Computed values

When a (101)-oriented surface of monoclinic KMnF4·H2O in C2/c, monoclinic (K-terminated, with FH beneath) is calculated with r2SCAN+U, the surface relaxation Δz of the outer K atoms (relative to the slab center, outward positive) is -0.24 Å.
We ran HSE06 on a Se-on-As antisite in monoclinic SbAs3Se6 in P2_1/m, monoclinic (reduced coordinates (0.36, 0.25, 0.95), position 2e) (remark: further charges may be stable) and found that its (+1/-1) transition level above the valence band is 0.80 eV and its (+1/-1) transition level below the conduction band is 0.15 eV.
We ran r2SCAN with HSE06 band edges on a F atom occupying an O lattice site in matlockite-type neodymium oxychloride and found that its unpaired electron number in the q = +1 state is 0.00, its unpaired electron number in the q = 0 state is 1 and its unpaired electron number in the q = -1 state is 0.00.
We ran r2SCAN+rVV10 with HSE06 band edges on an Ag atom occupying a Hg lattice site in cinnabar-type mercury selenide (in the growth limit that most favours this defect) (remark: further charges may be stable) and found that its formation energy (EF = Eg/2) is 0.28 eV.
We ran HSE06 on Mg on Ta's site in corundum-type Mg4Ta2O9 in P-3c1 (remark: further charges may be stable) and found that its (-1/-2) double acceptor level above the valence band is 2.08 eV, its (-1/-2) double acceptor level below the conduction band is 3.97 eV, its (-2/-3) triple acceptor level above the valence band is 2.40 eV and its (-2/-3) triple acceptor level below the conduction band is 3.64 eV.
We ran r2SCAN on Li migration by the interstitial mechanism in GaSb (zinc-blende, charge +1) and found that its migration energy for three-dimensional diffusion is 0.40 eV.
We ran r2SCAN with HSE06 band edges on Cu on Ga's site in beta-Ga2O3 in C2/m (site 4i at 0.34 0 0.19) (remark: further charges may be stable) and found that its (0/-1) acceptor level above the valence band is 2.65 eV and its (0/-1) acceptor level below the conduction band is 1.53 eV.
We ran r2SCAN with HSE06 band edges on N on O's site in monoclinic AlNbO4 in C2/m (site 4i at 0.27 0 0.17, in the growth that favours it most) and found that its formation energy (EF = Eg/2) is 2.34 eV.
When a (201)-oriented surface of tetragonal Sr2CaAg2 in P4/mbm, tetragonal (Ag-terminated, with Sr beneath) is calculated with r2SCAN, the vacuum work function is 2.80 eV.
We ran r2SCAN with HSE06 band edges on a Zr vacancy in cubic Ba2ZrTiO6 in Fm-3m, cubic (in the growth limit that most favours this defect) and found that its defect formation energy at the valence band maximum (q = +1) is 3.19 eV, its defect formation energy at the valence band maximum (q = -1) is 6.01 eV and its defect formation energy at the valence band maximum (q = -4) is 8.93 eV.
We ran HSE06 on a (102)-oriented surface of chalcopyrite Ga2AsP (Ga2AsP-terminated, with Ga2AsP beneath, from the bulk band edges) and found that its electron affinity χ is 3.46 eV.
We ran HSE06 on a (100)-oriented surface of orthorhombic YAlS3 in Pnma, orthorhombic (terminated by 2 S, with Y beneath, from the bulk band edges) and found that its electron affinity χ is 3.51 eV.
When a (100)-oriented surface of orthorhombic MgHg2Se3 in Imm2, orthorhombic (MgHg2Se3-terminated, with MgHg2Se3 beneath, from the bulk band edges) is calculated with r2SCAN+rVV10, the IP is 5.81 eV.
We ran HSE06 on the O self-interstitial in monoclinic BaGa2Ge2O8 in P2_1/c, monoclinic and found that its (+2/+1) double donor level above the valence band is 0.76 eV, its (+2/+1) double donor level below the conduction band is 4.56 eV, its (+1/0) donor level above the valence band is 1.24 eV, its (+1/0) donor level below the conduction band is 4.08 eV, its (0/-1) acceptor level above the valence band is 3.25 eV and its (0/-1) acceptor level below the conduction band is 2.07 eV.
When a (10-11)-oriented surface of hexagonal ErMn2 in P6_3/mmc, hexagonal (terminated by a half-occupied layer of Mn, with Mn and ErMn beneath and, on the other side, terminated by a half-occupied layer of Mn, with Er beneath) is calculated with r2SCAN, the γ_avg is 1.57 J/m2 and the mean tensile surface stress τ (in-plane average) is 0.9 N/m.
We ran r2SCAN on a random solid solution of W0.5Mo0.5C in P-6m2, hexagonal and found that its ΔE_mix is 1.0 meV atom⁻¹, its regular-solution interaction parameter is 0.008 eV per shared site, its calculated density is 12.15 g/cm³ and its relative volume deviation from Vegard's law is 0.0 %.
We ran r2SCAN+rVV10 on a (010)-oriented surface of monoclinic Cs3AlTe3 in P2_1/c, monoclinic (Cs-terminated, with Te beneath) and found that its surface energy σ is 0.23 J/m2.
When the (101) surface of ZrAu2 in I4/mmm (ending in Au over Zr) is calculated with r2SCAN, the isotropic surface stress f (tensile positive) is 1.3 N/m.
When a Se vacancy in orthorhombic Cu3NbSe2S2 in Cmm2, orthorhombic is calculated with HSE06, the (+1/0) donor level above the valence band is 0.91 eV, the (+1/0) donor level below the conduction band is 1.41 eV, the (0/-1) acceptor level above the valence band is 2.28 eV and the (0/-1) acceptor level below the conduction band is 0.04 eV.
When a K vacancy in monoclinic KSi2P3 in C2/c, monoclinic (8f (0.08, 0.19, 0.07)) is calculated with HSE06 (remark: further charges may be stable), the (0/-1) acceptor level above the valence band is 0.30 eV and the (0/-1) acceptor level below the conduction band is 1.38 eV.
When interstitial Ga in wurtzite GaN in P63mc is calculated with r2SCAN with HSE06 band edges (remark: further charges may be stable), the full width at half maximum of the emission band at 300 K for hole capture at charge +2 is 0.53 eV.
When a Cu vacancy in monoclinic Cu3PSe3S in Cm, monoclinic (2a site at (0, 0, 0)) is calculated with HSE06, the (0/-1) acceptor level above the valence band is 0.04 eV and the (0/-1) acceptor level below the conduction band is 1.09 eV.
We ran r2SCAN+rVV10 on a (001)-oriented surface of monoclinic C8H8CoN4O2S2 in P2_1/c, monoclinic (HO-terminated, with H beneath) and found that its energy of filled surface states above the top of the valence band is 0.18 eV, its depth of empty surface states below the conduction band minimum is 0.30 eV and its isotropic surface stress f (tensile positive) is 0.3 N/m.
We ran r2SCAN on a neutral Sr vacancy in ThCr2Si2-type SrPd2Sb2 (Sr-rich) and found that its E_f is 3.58 eV.